DFT results

Experiment gives MgTiO3 (geikielite (hexagonal), R-3) a refractive index of 2.19 (mean index).
Task: estimate the HSE06+BSE result for rhombohedral MgTiO3 (space group R32).
Answer: binding energy Eb of the lowest-energy direct exciton 0.749 eV, optical gap (lowest bright exciton) 2.939 eV and RI at 589 nm (incl. excitons) 2.573

In the lab, LaNbO4 (fergusonite, C2/c) shows a refractive index of 2.094 (single crystal, middle principal value).
Q: What does HSE06+BSE give for monoclinic LaNbO4 (space group P21/c) (remark: doubtful)?
A: The binding energy Eb of the lowest-energy direct exciton is 0.560 eV and the RI at 589 nm (incl. excitons) is 2.350.

Q: What does HSE06+BSE give for monoclinic BaGeAs2O8 (space group C2/m) (+1% biaxial strain parallel to (001), zero out-of-plane strain)?
A: The binding energy Eb of the lowest-energy direct exciton is 0.775 eV, the optical gap (lowest bright exciton) is 4.390 eV and the RI at 589 nm (incl. excitons) is 1.848.

Q: What does HSE06+BSE give for YLuVAsO8 (space group I-4m2) (remark: doubtful)?
A: The binding energy Eb of the lowest-energy direct exciton is 1.684 eV, the optical gap (lowest bright exciton) is 3.853 eV and the RI at 589 nm (incl. excitons) is 2.010.

Task: estimate the G0W0+BSE result for rhombohedral SrCaZrPbO6 (space group R3).
Answer: binding energy Eb of the lowest-energy direct exciton 0.527 eV, optical gap (lowest bright exciton) 3.250 eV and RI at 589 nm (incl. excitons) 2.305

Q: What does HSE06+BSE give for dolomite-type BaB2SnO6?
A: The binding energy Eb of the lowest-energy direct exciton is 0.947 eV and the RI at 589 nm (incl. excitons) is 1.847.

Q: What does HSE06+BSE give for cubic BaSrAlTaO6 (space group F-43m)?
A: The binding energy Eb of the lowest-energy direct exciton is 0.756 eV and the RI at 589 nm (incl. excitons) is 2.171.

Q: What does HSE06+BSE give for Cs2RbKCl4 (space group P2/m)?
A: The binding energy Eb of the lowest-energy direct exciton is 1.050 eV, the optical gap (lowest bright exciton) is 5.147 eV and the RI at 589 nm (incl. excitons) is 1.707.